formula  symmetry  functional  result
Bi2InAu3  Cmcm, #63  r²SCAN+rVV10  first-neighbor distance r(Au–Au) 2.78 Å; Au–In nearest-neighbor distance 2.84 Å; Au–Bi nearest-neighbor distance 2.94 Å
Eu2GeS4  P2_1/m, #11  DFT-r2SCAN  Ge–S nearest-neighbor distance 2.21 Å; Eu–S nearest-neighbor distance 2.94 Å
Sn7Ir3Ca  R-3c, #167  DFT-r2SCAN  Ir–Sn nearest-neighbor distance 2.72 Å; Ca–Ir nearest-neighbor distance 3.45 Å
C11H15N5O3S  P21  r²SCAN+rVV10  C–S nearest-neighbor distance 1.75 Å
NpYNa2Se4  P2/m, #10  r²SCAN+rVV10  Y–Se nearest-neighbor distance 2.87 Å; Np–Se nearest-neighbor distance 2.93 Å; Na–Se nearest-neighbor distance 2.99 Å
PuTl4Cl7  C2/m, #12  r²SCAN+rVV10  Pu–Cl nearest-neighbor distance 2.67 Å; Tl–Cl nearest-neighbor distance 2.79 Å
Sc7PtBr12  R-3, #148  r²SCAN+rVV10  Pt–Sc nearest-neighbor distance 2.54 Å; Sc–Br nearest-neighbor distance 2.72 Å
Zr2CoGe2  C2/m  DFT-r2SCAN  Co–Ge nearest-neighbor distance 2.30 Å; Zr–Ge nearest-neighbor distance 2.74 Å
Mg2Pt9Au  P4/mmm  DFT-r2SCAN  Mg–Pt nearest-neighbor distance 2.76 Å; first-neighbor distance r(Pt–Pt) 2.77 Å; Pt–Au nearest-neighbor distance 2.78 Å
Hf4BiAs2P  P-6m2  DFT-r2SCAN  Hf–As nearest-neighbor distance 2.63 Å; Hf–P nearest-neighbor distance 2.72 Å; Hf–Bi nearest-neighbor distance 2.99 Å
Rb3CsP2O7  C2/m, #12  DFT-r2SCAN  P–O nearest-neighbor distance 1.52 Å; Rb–O nearest-neighbor distance 2.81 Å; Cs–O nearest-neighbor distance 2.98 Å
Mg2PdZn5  I4/mmm  DFT-r2SCAN  Mg–Pd nearest-neighbor distance 2.75 Å; Mg–Zn nearest-neighbor distance 2.75 Å; first-neighbor distance r(Zn–Zn) 2.75 Å
Au2AgGe  P4/mmm  DFT-r2SCAN  first-neighbor distance r(Au–Au) 2.86 Å; Ag–Ge nearest-neighbor distance 2.87 Å; Au–Ge nearest-neighbor distance 2.87 Å
Cu2Na2PoO6  C2/m, #12  DFT-r2SCAN  Cu–O nearest-neighbor distance 1.95 Å; Po–O nearest-neighbor distance 2.04 Å; Na–O nearest-neighbor distance 2.27 Å
BaPbHgO2I2  Cm  r²SCAN+rVV10  Hg–O nearest-neighbor distance 2.03 Å; Pb–O nearest-neighbor distance 2.31 Å; Ba–O nearest-neighbor distance 2.62 Å; Hg–I nearest-neighbor distance 3.39 Å
In2PtNiMg2Li2  P-4m2, #115  DFT-r2SCAN  Li–In nearest-neighbor distance 2.71 Å; Ni–In nearest-neighbor distance 2.71 Å; Li–Mg nearest-neighbor distance 2.76 Å; Mg–Pt nearest-neighbor distance 2.76 Å
BiNa2KI6  C2, #5  r²SCAN+rVV10  Bi–I nearest-neighbor distance 3.09 Å; Na–I nearest-neighbor distance 3.12 Å; K–I nearest-neighbor distance 3.41 Å
CuMgLaSi2  I-4m2, #119  DFT-r2SCAN  first-neighbor distance r(Si–Si) 2.39 Å; Cu–Si nearest-neighbor distance 2.57 Å; Mg–Si nearest-neighbor distance 2.57 Å; La–Si nearest-neighbor distance 3.23 Å
Zn4Fe3  P6_3/m, #176  DFT-r2SCAN  first-neighbor distance r(Fe–Fe) 2.54 Å; Fe–Zn nearest-neighbor distance 2.58 Å; first-neighbor distance r(Zn–Zn) 2.58 Å
MnHf6As2  P-62m, #189  DFT-r2SCAN  Hf–Mn nearest-neighbor distance 2.58 Å; Hf–As nearest-neighbor distance 2.83 Å
Al5AuNi4  P4/mmm, #123  DFT-r2SCAN  Ni–Al nearest-neighbor distance 2.47 Å; Au–Al nearest-neighbor distance 2.78 Å
Ru2DyGe2  I4/mmm, #139  DFT-r2SCAN  Ru–Ge nearest-neighbor distance 2.42 Å; Dy–Ru nearest-neighbor distance 3.23 Å
AmI2·2H2O  C2/c, #15  DFT-r2SCAN  O–H nearest-neighbor distance 0.97 Å; H–I nearest-neighbor distance 2.56 Å; Am–O nearest-neighbor distance 2.71 Å
AlBa2Si  Amm2, #38  DFT-r2SCAN  Al–Si nearest-neighbor distance 2.59 Å; Ba–Si nearest-neighbor distance 3.49 Å; Ba–Al nearest-neighbor distance 3.52 Å
RhMo2Ta6  C2/m, #12  DFT-r2SCAN  Ta–Mo nearest-neighbor distance 2.73 Å; Ta–Rh nearest-neighbor distance 2.77 Å
Sn6Ta6Hf  P6/mmm, #191  DFT-r2SCAN  first-neighbor distance r(Ta–Ta) 2.85 Å; Ta–Sn nearest-neighbor distance 2.88 Å; Hf–Sn nearest-neighbor distance 3.09 Å
Ti2Ni4GaAl  P-3m1  DFT-r2SCAN  Ni–Al nearest-neighbor distance 2.39 Å; Ni–Ga nearest-neighbor distance 2.39 Å; Ti–Ni nearest-neighbor distance 2.55 Å
Ag2Mo3O12Se  P2_1/c, #14  DFT-r2SCAN  Mo–O nearest-neighbor distance 1.69 Å; Se–O nearest-neighbor distance 1.71 Å; Ag–O nearest-neighbor distance 2.27 Å
SnPu3K3Se8  R-3m, #166  r²SCAN+rVV10  Sn–Se nearest-neighbor distance 2.79 Å; Pu–Se nearest-neighbor distance 2.91 Å; K–Se nearest-neighbor distance 3.28 Å
SrPtP2O8  C2/m, #12  DFT-r2SCAN  P–O nearest-neighbor distance 1.51 Å; Pt–O nearest-neighbor distance 1.97 Å; Sr–O nearest-neighbor distance 2.58 Å
Bi8Ni3Ca4  P-4m2, #115  r²SCAN+rVV10  Ni–Bi nearest-neighbor distance 2.55 Å; first-neighbor distance r(Bi–Bi) 3.19 Å; Ca–Ni nearest-neighbor distance 3.19 Å
K3CoC6N6  P2_1/c, #14  DFT-r2SCAN  C–N nearest-neighbor distance 1.16 Å; Co–C nearest-neighbor distance 1.87 Å; K–N nearest-neighbor distance 2.78 Å